Calculated properties

formula & space group & case & functional & result \\
\hline
Ti2AlC & P63/mmc & interstitial H, most stable site, H next to 1 Al and 3 Ti & r2SCAN meta-GGA & shortest H-Al distance 1.70 Å; shortest H-Ti distance 1.92 Å; distance of H from the nearest ideal Al site 1.56 Å \\
Al (aluminium) & Fm-3m, #225 & interstitial H paired with Mo substituting for Al, 108-site supercell, 1.75 Å apart, sharing 4 host neighbours, H beside 5 Al & r2SCAN meta-GGA & shortest H-Al distance 2.04 Å \\